Task: estimate the DFT-PBE result for CuCrCl3 (space group #167).
Answer: net magnetic moment 0.8 μB/atom

Q: What does r²SCAN+rVV10 give for Ba2Fe2O5 (space group #53)?
A: The volume is 14 Å³/atom.

Task: estimate the DD-r²SCANH result for SiB6O11 (space group #5).
Answer: excess of the least direct gap over the band gap by DD-r2SCANH 0.00 eV

Q: What does DFT-PBE give for RhPt4Ga3 (space group #55)?
A: The net magnetic moment is 0.0 μB/atom.

As measured, ZrGeTe (P4/nmm) has a density of 7.51 g/cm³ (tetragonal, directly measured, not X-ray).
Task: estimate the DFT-PBEsol result for ZrGeTe (space group #129).
Answer: density 7.66 g/cm³ and states at Fermi level 0.22 per eV per atom

Q: What does r²SCAN+U give for Na3W2O7 (space group #139)?
A: The density is 6.19 g/cm³, the energy above competing phases is 100 meV/atom and the states at Fermi level is 0.10 per eV per atom.

Q: What does DFT (r2SCAN) give for CaCoSi3 (space group #107)?
A: The net magnetic moment is 0.0 μB/atom.

Q: What does r²SCAN+rVV10 give for K2MoBr6 (space group #128)?
A: The calculated band gap is 0.3 eV.

Q: What does DFT-PBE give for Zr3Ru (space group #223)?
A: The density is 7.81 g/cm³, the energy above competing phases is 177 meV/atom, the cohesive energy is 6.49 eV/atom and the states at Fermi level is 1.53 per eV per atom.

Task: estimate the r²SCAN+rVV10 result for Tl2AgSbTe4 (space group #121).
Answer: density 7.49 g/cm³, cohesive energy 2.74 eV/atom and states at Fermi level 0.018 per eV per atom

Task: estimate the DFT (r2SCAN) result for Ba2SrY4O9 (space group #146).
Answer: net magnetic moment 0.0 μB/atom

Q: What does r²SCAN+rVV10 give for LiAg2VO4 (space group I-4)?
A: The density is 5.44 g/cm³, the energy above competing phases is 11 meV/atom and the cohesive energy is 4.73 eV/atom.

Q: What does DFT-PBE give for YV2B6 (space group Immm)?
A: The density is 4.90 g/cm³, the energy above competing phases is 41 meV/atom, the cohesive energy is 6.51 eV/atom and the states at Fermi level is 0.37 per eV per atom.

Q: What does r²SCAN+rVV10 give for 6R-CaGe2?
A: The density is 4.44 g/cm³, the energy above competing phases is -56 meV/atom, the cohesive energy is 4.02 eV/atom and the states at Fermi level is 0.11 per eV per atom.

Task: estimate the DFT (r2SCAN) result for Li2CuCr2O8 (space group #2).
Answer: oxidation limit against Li 4.08 V, reduction limit against Li 3.68 V, capacity for Li of the first step of oxidation 87 mAh/g and capacity for Li of the first step of reduction 87 mAh/g

Task: estimate the r²SCAN+rVV10 result for Cs2SBr6 (space group Fm-3m).
Answer: volume 33 Å³/atom

Task: estimate the r²SCAN+rVV10 result for Be9B2C4 (space group R3m).
Answer: calculated band gap 0.5 eV

Task: estimate the hybrid DFT (HSE06) result for BaSr2S3 (space group P63/mmc).
Answer: calculated least direct gap 3.67 eV

Task: estimate the rev-vdW-DF2 result for CdInS2Cl (space group #59) (NSP calculation).
Answer: density 4.67 g/cm³

Task: estimate the r²SCAN+U result for TbMnO4 (space group #141) (remark: 4f moments left out).
Answer: net magnetic moment 0.0 μB/atom

Q: What does hybrid DFT (HSE06) give for SbAsO3 (space group #14)?
A: The calculated least direct gap is 4.74 eV and the calculated band gap with spin-orbit coupling is 4.59 eV.

Task: estimate the DFT (r2SCAN) result for Li3Ti2O5 (space group C2/m) (no spin).
Answer: volume 9 Å³/atom

Task: estimate the r²SCAN+rVV10 result for TeI2Br2 (space group #2).
Answer: volume 38 Å³/atom

Task: estimate the r²SCAN+D4 result for (CO2)(C3N3Cl3) (space group #44).
Answer: formation energy -0.3 eV/atom

Q: What does DD-RSH-CAM with spin-orbit coupling give for defect chalcopyrite CdGa2S4 (space group I-4)?
A: The calculated excess of the least direct gap over the band gap by DD-RSH-CAM is 0.00 eV.

Task: estimate the r²SCAN+U result for MgMn2Cl6 (space group P42/mnm).
Answer: density 2.83 g/cm³ and energy above competing phases 21 meV/atom

Task: estimate the DD-r²SCANH with spin-orbit coupling result for LaTiBO5 (space group P31).
Answer: calculated band gap 6.0 eV

Task: estimate the hybrid DFT (HSE06) result for Li3NiOF3 (space group #123).
Answer: calculated least direct gap 4.69 eV and density 3.73 g/cm³

Task: estimate the DFT (r2SCAN) result for Ti2Rh6B (space group #123).
Answer: net magnetic moment 0.0 μB/atom

Q: What does DFT (r2SCAN) give for MnCo2B (space group #82)?
A: The volume is 10 Å³/atom.

Task: estimate the r²SCAN+U+rVV10 result for LiNiO2 (space group #12).
Answer: largest atomic moment 0.97 μB, magnetisation 0.00 T and lead of parallel spins over the best other order -6 meV per magnetic atom

Task: estimate the r²SCAN+rVV10 result for KBaBi (space group #216).
Answer: volume 48 Å³/atom